{"compound": "C14H28N12O10", "space_group": "P-1", "method": "hybrid DFT (HSE06)", "calculated E_gap [eV]": 5.7}
{"compound": "orthorhombic Fe₂SiO₄", "space_group": "Pnma, orthorhombic", "method": "hybrid DFT (HSE06)", "calculated E_gap [eV]": 3.1}
{"compound": "rhombohedral HgAu₄P₁₀", "space_group": "R3m, rhombohedral", "method": "hybrid DFT (HSE06)", "calculated E_gap [eV]": 0.0}
{"compound": "La2ZnRuO6", "space_group": "P21/m", "method": "hybrid DFT (HSE06)", "calculated E_gap [eV]": 1.9}